1. amorphous In-Ga mixed oxide with a molar In-to-Ga ratio of 1:1, In atom (bonded to 5 O; 2.55 Å from the defect) at interstitial H (charge -1; as a hydroxyl; nearest metals Ga at 2.4 Å, In at 2.5 Å, In at 2.6 Å, Ga at 2.6 Å and Ga at 2.8 Å): DFT-r2SCAN (remark: such values missed their lab check, which had only other elements; a learned potential made the glass; it may ionize in a larger cell; metals trap two of the electrons, and in HSE06 such forms are almost never as stable as charge +1; includes a lasting rearrangement of the glass) ¹¹⁵In nuclear quadrupole coupling constant (C_Q) 271 MHz, quadrupolar asymmetry parameter η_Q 0.58
2. melt-quenched amorphous InGaZnO4 (quench rate 3 K/ps), In atom (bonded to 5 O; to 6 O without the defect; 3.65 Å from the defect) at an O vacancy with one H 2.2 Å away (charge -1; as H on metal; the missing O was bonded to 1 In, 1 Ga and 2 Zn; the metals nearest to the vacant site are Ga at 1.7 Å, Zn at 1.8 Å, Zn at 2.3 Å, In at 2.4 Å and Zn at 2.9 Å): DFT-r2SCAN (remark: such values missed their lab check, which had only other elements; a learned potential made the glass; metals trap two of the electrons, and in HSE06 such forms are almost never as stable as charge +1) ¹¹⁵In nuclear quadrupole coupling constant (C_Q) -270 MHz, quadrupolar asymmetry parameter η_Q 0.39
3. amorphous In-Ga-Zn oxide (In:Ga:Zn = 2:1:3), In atom (bonded to 5 O; 3.55 Å from the defect) at an O vacancy holding one H (charge -1; as H on metal; the missing O was bonded to 1 In and 3 Zn; nearest metals Zn at 2.0 Å, Zn at 2.2 Å, In at 2.2 Å, Zn at 2.4 Å and Zn at 3.2 Å): LAK on r2SCAN geometries (remark: such values missed their lab check, which had only other elements; a learned potential made the glass; it may ionize in a larger cell; metals trap two of the electrons, and in HSE06 such forms are almost never as stable as charge +1) ¹¹⁵In nuclear quadrupole coupling constant (C_Q) 139 MHz
4. amorphous In-Ga-Zn oxide (In:Ga:Zn = 3:2:1), In atom (bonded to 5 O; 3.22 Å from the defect) at interstitial H (charge +1; as a hydroxyl; nearest metals Ga at 2.3 Å, Zn at 2.5 Å, Ga at 2.7 Å, In at 2.7 Å and Ga at 3.0 Å): DFT-r2SCAN (remark: such values missed their lab check, which had only other elements; a learned potential made the glass) ¹¹⁵In nuclear quadrupole coupling constant (C_Q) -156 MHz, quadrupolar asymmetry parameter η_Q 0.82
5. amorphous In-Zn mixed oxide with a molar In-to-Zn ratio of 1:2, In atom (bonded to 6 O; 2.86 Å from the defect) at interstitial H (charge -1; as H on metal; nearest metals In at 1.8 Å, Zn at 1.9 Å, Zn at 2.1 Å, In at 2.9 Å and In at 2.9 Å): DFT-r2SCAN (remark: such values missed their lab check, which had only other elements; a learned potential made the glass; usually not the lowest form at this charge) ¹¹⁵In nuclear quadrupole coupling constant (C_Q) -140 MHz, quadrupolar asymmetry parameter η_Q 0.54
6. amorphous In-Zn oxide (In:Zn = 2:1), In atom (neighbours O at 2.05, 2.05, 2.12, 2.16 and 2.31 Å; nearest metal Zn at 2.89 Å; 2.26 Å from the defect) at an O vacancy (charge +2; the missing O was bonded to 3 In and 1 Zn; nearest metals In at 2.3 Å, Zn at 2.4 Å, In at 2.7 Å, In at 2.8 Å and In at 3.0 Å): LAK on r2SCAN geometries (remark: such values missed their lab check, which had only other elements; a learned potential made the glass; includes a lasting rearrangement of the glass) ¹¹⁵In nuclear quadrupole coupling constant (C_Q) -249 MHz, quadrupolar asymmetry parameter η_Q 0.51
7. amorphous mixed oxide of indium, gallium and zinc in the atomic proportions 2:3:1, In atom (bonded to 5 O at 2.05 to 2.41 Å), non-defective cell, melt-quench realization 5: r2SCAN with semicore states (remark: such values missed their lab check, which had only other elements; a learned potential made the glass) ¹¹⁵In nuclear quadrupole coupling constant (C_Q) -215 MHz
8. amorphous mixed oxide of indium, gallium and zinc in the atomic proportions 1:2:1, In atom (bonded to 5 O; to 6 O without the defect; 2.11 Å from the defect) at an O vacancy (charge 0; the missing O was bonded to 2 In, 1 Ga and 1 Zn; nearest metals Zn at 1.7 Å, In at 2.1 Å, In at 2.1 Å, Ga at 2.5 Å and In at 3.3 Å): DFT-r2SCAN (remark: such values missed their lab check, which had only other elements; a learned potential made the glass) ¹¹⁵In nuclear quadrupole coupling constant (C_Q) 202 MHz, quadrupolar asymmetry parameter η_Q 0.77
9. amorphous In-Zn mixed oxide with a molar In-to-Zn ratio of 5:1, In atom (bonded to 5 O; 3.40 Å from the defect) at an O vacancy (charge 0; the missing O was bonded to 2 In and 1 Zn; nearest metals In at 1.2 Å, In at 2.1 Å, Zn at 2.2 Å, Zn at 3.1 Å and In at 3.4 Å): DFT-r2SCAN (remark: such values missed their lab check, which had only other elements; a learned potential made the glass) ¹¹⁵In nuclear quadrupole coupling constant (C_Q) 316 MHz, quadrupolar asymmetry parameter η_Q 0.52
10. amorphous In-Ga mixed oxide with a molar In-to-Ga ratio of 2:1, In atom (neighbours O at 2.05, 2.11, 2.14, 2.22 and 2.23 Å; nearest metal In at 3.22 Å; 2.34 Å from the defect) at an O vacancy (charge +2; the missing O was bonded to 4 In; nearest metals In at 2.2 Å, In at 2.3 Å, In at 2.3 Å, In at 2.5 Å and In at 3.6 Å): LAK on r2SCAN geometries (remark: such values missed their lab check, which had only other elements; a learned potential made the glass; the sign means little, as η is near 1) ¹¹⁵In nuclear quadrupole coupling constant (C_Q) -295 MHz, quadrupolar asymmetry parameter η_Q 0.95
11. amorphous In-Ga-Zn oxide (In:Ga:Zn = 2:1:1), In atom (bonded to 6 O; 3.98 Å from the defect) at interstitial H (charge -1; as a hydroxyl; nearest metals Zn at 2.4 Å, Zn at 2.4 Å, Ga at 2.8 Å, In at 2.9 Å and Ga at 3.0 Å): LAK on r2SCAN geometries (remark: such values missed their lab check, which had only other elements; a learned potential made the glass; it may ionize in a larger cell; metals trap two of the electrons, and in HSE06 such forms are almost never as stable as charge +1) ¹¹⁵In nuclear quadrupole coupling constant (C_Q) 236 MHz
12. amorphous In-Zn oxide (In:Zn = 1:1), In atom (bonded to 6 O; 3.82 Å from the defect) at an O vacancy holding two H (charge +2; as one H on metal and a hydroxyl; the missing O was bonded to 2 In and 2 Zn; nearest metals Zn at 1.9 Å, In at 2.1 Å, Zn at 2.6 Å, In at 3.0 Å and In at 3.6 Å): DFT-r2SCAN (remark: such values missed their lab check, which had only other elements; a learned potential made the glass; the sign means little, as η is near 1) ¹¹⁵In nuclear quadrupole coupling constant (C_Q) 147 MHz, quadrupolar asymmetry parameter η_Q 0.91
13. amorphous In-Zn mixed oxide with a molar In-to-Zn ratio of 1:3, In atom (neighbours O at 2.07, 2.09, 2.09, 2.13 and 2.27 Å; nearest metal Zn at 3.03 Å; 2.8 Å from the defect) at interstitial H (charge +1; as a hydroxyl; nearest metals Zn at 2.4 Å, Zn at 2.5 Å, Zn at 2.7 Å, In at 2.8 Å and Zn at 3.0 Å): HSE06 on r2SCAN geometries (remark: such values missed their lab check, which had only other elements; a learned potential made the glass) ¹¹⁵In nuclear quadrupole coupling constant (C_Q) 312 MHz, quadrupolar asymmetry parameter η_Q 0.36
14. amorphous In2O3, In atom (bonded to 5 O; to 6 O without the defect; 2.20 Å from the defect) at an O vacancy (charge +2; the missing O was bonded to 3 In; nearest metals In at 2.1 Å, In at 2.2 Å, In at 2.4 Å, In at 2.8 Å and In at 3.3 Å): LAK on r2SCAN geometries (remark: such values missed their lab check, which had only other elements; a learned potential made the glass) ¹¹⁵In nuclear quadrupole coupling constant (C_Q) -87 MHz
15. amorphous mixed oxide of indium, gallium and zinc in the atomic proportions 3:1:1, In atom (bonded to 5 O at 2.09 to 2.21 Å), non-defective cell, melt-quench realization 7: r2SCAN with semicore states (remark: such values missed their lab check, which had only other elements; a learned potential made the glass) ¹¹⁵In nuclear quadrupole coupling constant (C_Q) 302 MHz
16. amorphous In-Ga mixed oxide with a molar In-to-Ga ratio of 1:2, In atom (bonded to 6 O; 2.82 Å from the defect) at interstitial H (charge +1; as a hydroxyl; nearest metals Ga at 2.4 Å, In at 2.8 Å, Ga at 2.8 Å, In at 3.0 Å and Ga at 3.1 Å): LAK on r2SCAN geometries (remark: such values missed their lab check, which had only other elements; a learned potential made the glass) ¹¹⁵In nuclear quadrupole coupling constant (C_Q) 188 MHz
17. amorphous mixed oxide of indium, gallium and zinc in the atomic proportions 1:4:1, In atom (bonded to 6 O; 3.88 Å from the defect) at an O vacancy holding one H (charge -1; as H on metal; the missing O was bonded to 3 Ga; nearest metals Ga at 1.7 Å, Ga at 1.7 Å, Ga at 1.7 Å, Ga at 3.5 Å and Ga at 3.7 Å): DFT-r2SCAN (remark: such values missed their lab check, which had only other elements; a learned potential made the glass; metals trap two of the electrons, and in HSE06 such forms are almost never as stable as charge +1) ¹¹⁵In nuclear quadrupole coupling constant (C_Q) 131 MHz, quadrupolar asymmetry parameter η_Q 0.80
18. amorphous mixed oxide of indium, gallium and zinc in the atomic proportions 4:1:1, In atom (bonded to 6 O; 3.26 Å from the defect) at interstitial H (charge -1; as a hydroxyl; nearest metals Ga at 2.4 Å, In at 2.7 Å, In at 2.7 Å, In at 2.9 Å and In at 3.1 Å): DFT-r2SCAN (remark: such values missed their lab check, which had only other elements; a learned potential made the glass; metals trap two of the electrons, and in HSE06 such forms are almost never as stable as charge +1; includes a lasting rearrangement of the glass) ¹¹⁵In nuclear quadrupole coupling constant (C_Q) 121 MHz, quadrupolar asymmetry parameter η_Q 0.21
19. amorphous mixed oxide of indium, gallium and zinc in the atomic proportions 2:1:2, In atom (bonded to 5 O; 3.76 Å from the defect) at an O vacancy holding one H (charge -1; as H on metal; the missing O was bonded to 2 In and 2 Zn; nearest metals In at 2.0 Å, Zn at 2.0 Å, In at 2.1 Å, Zn at 2.3 Å and Ga at 3.4 Å): DFT-r2SCAN (remark: such values missed their lab check, which had only other elements; a learned potential made the glass; it may ionize in a larger cell; metals trap two of the electrons, and in HSE06 such forms are almost never as stable as charge +1) ¹¹⁵In nuclear quadrupole coupling constant (C_Q) 325 MHz, quadrupolar asymmetry parameter η_Q 0.59
20. amorphous mixed oxide of indium, gallium and zinc in the atomic proportions 10:1:1, In atom (bonded to 6 O; 3.50 Å from the defect) at interstitial H (charge -1; as H on metal; nearest metals In at 1.9 Å, In at 2.1 Å, Ga at 2.3 Å, Ga at 2.6 Å and In at 2.8 Å): LAK on r2SCAN geometries (remark: such values missed their lab check, which had only other elements; a learned potential made the glass; usually not the lowest form at this charge) ¹¹⁵In nuclear quadrupole coupling constant (C_Q) 109 MHz
21. amorphous In-Ga mixed oxide with a molar In-to-Ga ratio of 3:1, In atom (bonded to 6 O at 2.13 to 2.33 Å) (the higher in coupling of 2 such), non-defective cell, melt-quench realization 6: r2SCAN with semicore states (remark: such values missed their lab check, which had only other elements; a learned potential made the glass) ¹¹⁵In nuclear quadrupole coupling constant (C_Q) -111 MHz
22. amorphous mixed oxide of indium, gallium and zinc in the atomic proportions 5:1:3, In atom (bonded to 5 O; 3.38 Å from the defect) at interstitial H (charge -1; as H on metal; nearest metals In at 1.8 Å, In at 1.9 Å, Zn at 2.7 Å, Zn at 3.4 Å and In at 3.4 Å): LAK on r2SCAN geometries (remark: such values missed their lab check, which had only other elements; a learned potential made the glass; usually not the lowest form at this charge; includes a lasting rearrangement of the glass) ¹¹⁵In nuclear quadrupole coupling constant (C_Q) 178 MHz